Calculated properties

Formula, Symmetry, Theory, Computed largest spacing between adjacent energy levels near the Fermi level [eV], Computed occupied-unoccupied gap [eV]
MgAl10O16, R3m, evGW@r2SCAN, 8.279, 8.279